First-principles data

orthorhombic PdPtTa₂ (Cmmm) was studied in optB88-vdW, where its E_f equals -0.50 eV atom⁻¹.